Compound  Space group  System  Functional  Remark  Result
Sc2ZnAl3  P63/mmc  Cu substituting for Zn, 1 in 6  HSE06  -  density of states within about 0.4 eV of the Fermi level 0.554 states/eV per atom
K2CdCl4  C2/m  (1 0 0) facet, 11.5 Å thick film  PBEsol  -  ionization energy 6.14 eV
Co2Ni2IrAl5  C2/m  -  r2SCAN  -  energy of formation -0.67 eV/atom
HfPdAgAl  F-43m  Ge on the Al site (Ge_Al), 1 of 8 replaced  r2SCAN  -  substitution energy 0.79 eV
Rb2KNbO4  I-42m  Ba substituting for K, 1 in 4  OFR2  doubtful: the moment doesn't fit the electron count, so bands are partly filled on this k-mesh  net spin moment of the cell 0.778 μB; largest spin moment on one atom 0.032 μB
HgInAsSe  R3m  Cd on the In site (Cd_In), 1 of 7 replaced  HSE06  doubtful: it includes the strain energy of another functional's geometry  substitution energy 1.19 eV
Sc3Fe2RuSi3  Amm2  -  r2SCAN  doubtful: it relaxed to a cell whose proportions differ from the given one's by over 8%  energy of formation -0.69 eV/atom
SrTiF6  R-3m  (11-20) facet, 10.7 Å thick film  HISS  -  electron affinity 4.38 eV
BaTiO3  Amm2  Lu substituting for Ba, 25% Lu  vdW-DF-C09  doubtful  net spin moment of the cell 0.005 μB; largest spin moment on one atom 0.001 μB
HgZn3Se3Te  P3m1  S substituting for Te, 1 in 4  HISS  -  theoretical widest gap near the Fermi level 0.976 eV; theoretical gap between filled and empty levels 0.976 eV
Ba3IrO7  P4/mbm  (1 0 0) facet, 11.6 Å thick film  r2SCAN  -  work function 4.58 eV
Cr4AuGaC2  P-6m2  neutral Ga on the Cr site (Ga_Cr) (site 1 of 2), 32-atom cell, chemical potentials of the pure elements  r2SCAN  doubtful: the cells may be in different spin or electronic states, so their differences needn't come from the stated change  defect formation energy -0.25 eV